DFT results

According to r2SCAN+U, AmBa$_2$Cu$_2$NbO$_8$ (P4/mmm) has a largest spin magnetic moment in an atom-centered sphere of 5.44 μ_B. According to r2SCAN+rVV10, Cs$_3$PuSe$_6$Th$_2$ (C2/m) has a shortest Th–Se bond length of 2.95 Å, a shortest Pu–Se bond length of 3.00 Å and a shortest Cs–Se bond length of 3.55 Å. At the DFT-r2SCAN level, Pd$_2$Pt$_7$Sr$_3$ (R$\bar{3}$m) shows a mean Sr Bader volume of 16.7 Å^3, a mean Pd Bader volume of 17.5 Å^3 and a mean Pt Bader volume of 20.8 Å^3. At the r2SCAN+U level, NaFeP2O7 (P21/c) shows a 3d orbital population per Fe atom (occupied states) of 5.6, a mean energy of the filled iron 3d states measured from the valence band edge of -5.68 eV, a 3p orbital population per P atom (occupied states) of 1.1, a mean energy of the filled phosphorus 3p states measured from the valence band edge of -5.25 eV, a 2p orbital population per O atom (occupied states) of 5.1 and a mean energy of the filled oxygen 2p states measured from the valence band edge of -2.88 eV. At the DFT-r2SCAN level, NiPdTi$_2$ (Pm) shows an elastic stiffness constant C$_{11}$ of 253 GPa, an elastic stiffness constant C$_{12}$ of 118 GPa, an elastic stiffness constant C$_{13}$ of 95.1 GPa, an elastic stiffness constant C$_{22}$ of 251 GPa, an elastic stiffness constant C$_{23}$ of 147 GPa and an elastic stiffness constant C$_{33}$ of 261 GPa. According to DFT-r2SCAN, AlHKP (P6$_3$mc) has an electron effective mass in the ab plane of 0.34 m₀ and an electron effective mass along [001] of 1.1 m₀. According to r2SCAN+rVV10, C$_{13}$H$_{13}$ClN$_4$O (P$\bar{1}$) has a 2p orbital population per C atom (occupied states) of 2.7, a mean energy of the filled carbon 2p states measured from the valence band edge of -5.20 eV, a 1s orbital population per H atom (occupied states) of 0.7, a mean energy of the filled hydrogen 1s states measured from the valence band edge of -5.81 eV, a 2p orbital population per O atom (occupied states) of 4.6 and a mean energy of the filled oxygen 2p states measured from the valence band edge of -3.46 eV. At the DFT-r2SCAN level, Sc2Pt3Cu2 (C2/m) shows a R(450 nm) of 44 %, a R(550 nm) of 53 %, a R(633 nm) of 60 % and a R(650 nm) of 60 %.